First-principles data

1. vanadium gallium nitride (V3Ga2N) (P4_132, no. 213): r2SCAN meta-GGA interband ε2 (0.5 eV) 88, interband ε2 (0.75 eV) 64, interband ε2 (1 eV) 50, interband ε2 (1.25 eV) 34, interband ε2 (1.5 eV) 24, interband ε2 (2 eV) 20
2. magnesium palladium boride (MgPd3B) (Cc, no. 9): r2SCAN meta-GGA reflectance (450 nm) 48 %, reflectance (550 nm) 49 %, reflectance (633 nm) 53 %, reflectance (650 nm) 54 %
3. K2B12H12 (Fm-3, no. 202): r2SCAN meta-GGA gap slope with pressure 129 meV/GPa, calculated gap slope with log volume -1.70 eV, calculated least direct gap slope with log volume -2.55 eV, hydrostatic bulk modulus 13.2 GPa
4. calcium uranium zirconium nitride (Ca3UZr2N6) (C2/m, no. 12): r2SCAN meta-GGA mean Bader charge (Ca) 1.41 e, mean Bader charge (U) 2.26 e, mean Bader charge (Zr) 2.22 e, mean Bader charge (N) -1.82 e